Computed values

BaPd₄O₈ (space group R3̄m, rhombohedral) by DFT (r2SCAN) → calculated E_g 0.2 eV